Simulation summary

orthorhombic GeMnNi in Pnma, No. 62, +2.4% uniaxial strain along [010]
functional: PET-OMat-S (machine-learned potential)
strain energy per atom: 1.916 meV/atom
axial stress under uniaxial loading (tensile positive): 2.062 GPa